With TASK, we obtain for substitutional C on the O site near the amorphous Al2O3/bixbyite In2O3(001) interface (at a depth of 2.5 Å from interface 1 in bixbyite In2O3) (remark: one site in one model; a metastable level in HSE06; the defect moves or rebonds away from this site; includes a wider rearrangement of the stack; an unsure charge correction; the same calculation in HSE06 missed its lab check) a thermodynamic charge transition level ε(+6/+4) above the valence-band maximum of bixbyite In2O3 of 1.35 eV.